[r²SCAN+rVV10] monoclinic Ca2PbSnCl8 (space group #10): volume = 29 Å³/atom